Computed values

crystal	case	method	remark	result
monoclinic P21/c Hf0.5Zr0.5O2 with 12.5% cation-site Y doping and 3.12% of O sites vacant for charge compensation	lattice-matched to the polar phase's (001) plane under 0% biaxial strain, own minimum-energy orientation, cation disorder from a single Hf14Zr14Y4O62 SQS	r²SCAN+rVV10	not checked against measurements	direction-averaged clamped-strain static permittivity 18.0; static relative permittivity perpendicular to the film plane, strain held fixed, long axis along the normal and twofold axis lying in the plane 15.7; ε_∞ (mean) 4.60; smallest principal component of the clamped static dielectric tensor 15.5; intermediate principal low-frequency dielectric constant at constant strain, ionic plus electronic 18.8; maximum principal static dielectric constant, strain-clamped 19.6
TiO2/HfO2 superlattice (rutile phase, (001) stacking)	alternating 2 and 1 cation planes, relaxed to zero stress, space group P42/mnm, ideal rutile axes with a ≤ b, single-domain response at constant strain and 0 K	LDA	the same calculation in r2SCAN+rVV10 missed its lab check; the rutile cell can't hold a distortion that may lower it; functionals give different space groups; undoped rutile TiO2 comes out much too soft	mean static relative permittivity 106; total (electronic + ionic) out-of-plane dielectric constant 90.4; static κ along the a axis 114; static ε_r along b 114; ε_c(0) 90.4
rutile-type TiO2	(111) film clamped to the lattice of WO2, space group C2/c, the ideal rutile cell's axes a ≤ b, single domain at 0 K and fixed strain	LDA	the same calculation in r2SCAN+rVV10 missed its lab check; undoped rutile TiO2 comes out much too soft	mean static relative permittivity 84.4; out-of-plane static κ 89.5; static κ along the a axis 62.6; static ε_r along b 62.6; ε_c(0) 128
polar orthorhombic (Pca21) Hf0.5Zr0.5O2 with N on 3.12% of the anion sites and compensating vacancies on 1.56% of the O sites	stress-free, one quasi-random Hf16Zr16O61N2 cell	r2SCAN	-	direction-averaged clamped-strain static permittivity 23.4; low-frequency dielectric constant along [100], the long axis, at constant strain 20.6; static dielectric constant along b at fixed strain 24.7; static relative permittivity ε_r along the polar c-axis at constant strain 24.8
La/Cl co-substituted rutile TiO2 (1 Ti-site La and 1 O-site Cl per 8 f.u.)	most stable arrangement identified, unstressed, Imm2 (No. 44), ideal rutile frame with a ≤ b, mechanically clamped monodomain at 0 K	PBEsol	the same calculation in r2SCAN+rVV10 missed its lab check; a very soft mode makes the permittivity uncertain along one axis; the cell is polar, so this may be a frozen ferroelectric's response; undoped rutile TiO2 comes out much too soft	mean static relative permittivity 56.4; static κ along the a axis 64.9; static ε_r along b 64.9; ε_c(0) 39.5
rutile-type TiO2	(101) film strained 50% of the way to the lattice of RuO2, space group P21/c, the ideal rutile cell's axes, single domain at 0 K and fixed strain	r²SCAN+rVV10 with PBEsol's Born charges and ε∞	this method missed its lab check; functionals disagree over twofold along one direction; undoped rutile TiO2 comes out much too soft	mean static relative permittivity 259; out-of-plane static κ 342; static κ along the a axis 243; static ε_r along b 195; ε_c(0) 339
anatase TiO2 with 2 Ga for Ti and 2 interstitial H in 8 formula units	lowest arrangement found, stress-free, space group P21, the ideal anatase cell's axes a ≤ b, single domain at 0 K and fixed strain	LDA	the same calculation in r2SCAN+rVV10 missed its lab check	mean static relative permittivity 31.1; static κ along the a axis 37.8; static ε_r along b 37.8; ε_c(0) 17.7
P21/c monoclinic phase of HfO2 with Sc dopants on 6.25% of cation sites and Ta co-dopants on 6.25%	fully relaxed Hf28Sc2Ta2O64 supercell, one special quasi-random structure	PBEsol	-	direction-averaged clamped-strain static permittivity 18.8; smallest principal component of the clamped static dielectric tensor 15.3; intermediate principal low-frequency dielectric constant at constant strain, ionic plus electronic 19.5; maximum principal static dielectric constant, strain-clamped 21.6
HfO2 with the monoclinic P21/c crystal structure	epitaxial constraint: polar phase (111), biaxial strain +1%, orientation chosen by lowest energy for this phase	PBEsol	not checked against measurements	direction-averaged clamped-strain static permittivity 19.2; static ε_zz at fixed strain, z along the film normal, the long axis at about 55° and the twofold axis at about 55° to z, and z within the obtuse angle 20.5; ε_∞ (mean) 5.14; smallest principal component of the clamped static dielectric tensor 16.2; intermediate principal low-frequency dielectric constant at constant strain, ionic plus electronic 20.1; maximum principal static dielectric constant, strain-clamped 21.2
tetragonal (P42/nmc) phase of ZrO2 with cation-site La on 6.25% of cation sites and anion-site F on 3.12% of anion sites	fully relaxed Zr30La2O62F2 supercell, one special quasi-random structure	HSE06	the same calculation in r2SCAN+rVV10 missed its lab check	direction-averaged clamped-strain static permittivity 54.1; smallest principal component of the clamped static dielectric tensor 20.2; intermediate principal low-frequency dielectric constant at constant strain, ionic plus electronic 65.9; maximum principal static dielectric constant, strain-clamped 76.1
monoclinic P21/c ZrO2 with 3.12% cation-site Ba doping and 1.56% of O sites vacant for charge compensation	lattice-matched to the polar phase's (001) plane under -2% biaxial strain, own minimum-energy orientation, cation disorder from a single Zr31BaO63 SQS	LDA	not checked against measurements	direction-averaged clamped-strain static permittivity 18.9; static relative permittivity perpendicular to the film plane, strain held fixed, long axis along the normal and twofold axis lying in the plane 16.3; ε_∞ (mean) 5.32; smallest principal component of the clamped static dielectric tensor 16.0; intermediate principal low-frequency dielectric constant at constant strain, ionic plus electronic 19.8; maximum principal static dielectric constant, strain-clamped 20.8
polar o-HfO2 with 6.25% of the cations replaced by Gd and 1.56% of the O sites left vacant as compensation	(001) film, ε_xx = ε_yy = +2%, single SQS cell (Hf30Gd2O63)	r²SCAN+rVV10	not checked against measurements	direction-averaged clamped-strain static permittivity 23.6; ε_zz^S (static, z along the film normal) 24.4; ε_∞ (mean) 4.67; low-frequency dielectric constant along [100], the long axis, at constant strain 20.2; static dielectric constant along b at fixed strain 26.1; static relative permittivity ε_r along the polar c-axis at constant strain 24.4
tetragonal (P42/nmc) Hf0.5Zr0.5O2 with La on 6.25% of the cation sites and compensating vacancies on 1.56% of the O sites	clamped to the polar phase's (001) plane at -2% biaxial strain, in its own lowest orientation, one quasi-random Hf15Zr15La2O63 cell	r2SCAN	the same calculation in r2SCAN+rVV10 missed its lab check	direction-averaged clamped-strain static permittivity 59.6; zero-frequency out-of-plane permittivity, strain-clamped, with in-plane fourfold axis 67.2; smallest principal component of the clamped static dielectric tensor 21.1; intermediate principal low-frequency dielectric constant at constant strain, ionic plus electronic 65.4; maximum principal static dielectric constant, strain-clamped 92.2
CaHfO3 in its perovskite form	(110)-oriented film under -2% biaxial strain, Pnma phase, pseudocubic axes with a ≤ b, single domain, constant strain, T = 0 K	r²SCAN+rVV10 with PBEsol's Born charges and ε∞	not checked against measurements	mean static relative permittivity 24.0; out-of-plane static κ 23.5; static κ along the a axis 22.9; static ε_r along b 22.9; ε_c(0) 26.3
rutile TiO2 supercell (8 formula units) containing 1 interstitial H plus 1 Al substituting for Ti	lowest-energy config. found, (101) film strained to match RuO2, s.g. P1, ideal rutile axes, monodomain, 0 K, const. strain	r²SCAN+rVV10 with PBEsol's Born charges and ε∞	this method missed its lab check; for one orientation of the dopants; undoped rutile TiO2 comes out much too soft	mean static relative permittivity 103; out-of-plane static κ 116; static κ along the a axis 114; static ε_r along b 79.9; ε_c(0) 115
Y-doped polar orthorhombic (Pca2_1) Hf0.5Zr0.5O2 with Y on 6.25% of cation sites, compensating vacancies on 1.56% and uncompensated vacancies on 3.12% of the O sites	fully relaxed Hf15Zr15Y2O61 supercell, one special quasi-random structure	PBEsol	not checked against measurements	direction-averaged clamped-strain static permittivity 24.8; ε_∞ (mean) 5.78; low-frequency dielectric constant along [100], the long axis, at constant strain 21.4; static dielectric constant along b at fixed strain 26.3; static relative permittivity ε_r along the polar c-axis at constant strain 26.8